{"compound": "Hf(OMe)4 adsorbed on amorphous SiO2 with 4.1 F per nm²", "system": "coverage 0.69 per nm², intact", "method": "r²SCAN+rVV10", "remark": "one small patch, and a learned potential made the glass; the surface is metastable, as it has a lower form; at best metastable, as a reacted form is lower in r2SCAN+rVV10", "sum of the net atomic Bader charges over the adsorbate [e]": 0.01, "VL shift upon adsorption [eV]": -1.03}
{"compound": "CH3CCHC(CH3)O/Mo(110)", "method": "rev-vdW-DF2", "Bader net charge Q_ads [e]": -1.60, "change in work function due to adsorption of one adsorbate per 1.12 nm² [eV]": -0.63, "highest adsorbate normal-mode frequency (harmonic approximation) [cm^-1]": 3023}
{"compound": "Ru(C2H5)/Ru(0001)", "method": "rev-vdW-DF2", "Bader net charge Q_ads [e]": 0.08, "change in work function due to adsorption of one adsorbate per 1.02 nm² [eV]": -0.85, "highest adsorbate normal-mode frequency (harmonic approximation) [cm^-1]": 3076}
{"compound": "incoming O atom adsorbed on Rh(211) with 15.0 O per nm² already on the surface", "system": "in-plane cell area 1.07 nm²", "method": "rev-vdW-DF2", "remark": "the search may have missed a lower arrangement of the layer", "Bader net charge Q_ads [e]": -0.70, "ΔΦ (after minus before adsorption) [eV]": 0.26, "highest adsorbate normal-mode frequency (harmonic approximation) [cm^-1]": 488}
{"compound": "Al(N(CH3)2)(iPr-amd) adsorbed on Al/Co-terminated CoAl(110)", "system": "iPr-amd: N,N'-diisopropylacetamidinate", "method": "rev-vdW-DF2", "Bader net charge Q_ads [e]": 0.39, "change in work function due to adsorption of one adsorbate per 1.6 nm² [eV]": -1.17, "highest adsorbate normal-mode frequency (harmonic approximation) [cm^-1]": 3076}
{"compound": "SiMe3(NMe2) adsorbed on bare monoclinic HfO2(001)", "system": "coverage 0.95 per nm², intact", "method": "r²SCAN+rVV10", "remark": "the surface is metastable, as it has a lower form; a bond of the surface opens", "sum of the net atomic Bader charges over the adsorbate [e]": 0.07, "VL shift upon adsorption [eV]": -1.17}
{"compound": "HNEtMe adsorbed on Ir(111), with a quarter layer of O in fcc hollows (2×2)", "system": "0.98 intact molecules per nm²", "method": "r²SCAN+rVV10", "sum of the net atomic Bader charges over the adsorbate [e]": 0.26, "change in surface work function due to the adsorbate [eV]": -1.29}
{"compound": "H2O on W(110) precovered with 0.5 ML O in threefold hollow sites, (2×1) cell", "system": "0.88 intact molecules per nm²", "method": "r²SCAN+rVV10", "sum of the net atomic Bader charges over the adsorbate [e]": 0.05, "change in surface work function due to the adsorbate [eV]": -0.62}
{"compound": "CH3C(CH)CH2 adsorbed on Cu(111)", "method": "rev-vdW-DF2", "Bader net charge Q_ads [e]": -0.57, "change in work function due to adsorption of one adsorbate per 0.9 nm² [eV]": -0.74, "highest adsorbate normal-mode frequency (harmonic approximation) [cm^-1]": 3021}
{"compound": "atomic F adsorbed on bare tetragonal W2N(001), of the β-Mo2N type", "system": "coverage 0.68 per nm²", "method": "r²SCAN+rVV10", "remark": "the clean slab may have lower forms; the surface is metastable, as it has a lower form; a bond of the surface opens", "sum of the net atomic Bader charges over the adsorbate [e]": -0.70, "change in surface work function due to the adsorbate [eV]": 0.16, "unsigned net spin moment of the adsorbate by Hirshfeld population analysis [μ_B]": 0.00}
{"compound": "CH3NC(CH2)NCH3 adsorbed on Si-terminated CoSi2(111) precovered with 16.1 Si per nm²", "system": "1.12 nm² cell", "method": "rev-vdW-DF2", "Bader net charge Q_ads [e]": -1.55, "ΔΦ (after minus before adsorption) [eV]": -1.16, "highest adsorbate normal-mode frequency (harmonic approximation) [cm^-1]": 3044}
{"compound": "clean NiAl(110) with adsorbed CF2", "system": "1.08 intact molecules per nm²", "method": "r²SCAN+rVV10", "remark": "at best metastable, as a reacted form is lower in r2SCAN+rVV10", "sum of the net atomic Bader charges over the adsorbate [e]": -0.25, "change in surface work function due to the adsorbate [eV]": -0.12}